Calculated properties

Si4 film with CH3 top and H bottom termination at −2% strain and 9×10¹² electrons/cm² by LDA (rigid bands) -> Stark shift ΔE_g -14 meV, capacitive equivalent thickness 1.74 nm
H|Si1Ge1|H with 15×10¹² electrons per cm² by LDA (rigid bands) -> Stark shift ΔE_g -20 meV, V_gate 2.04 V, capacitive equivalent thickness 1.68 nm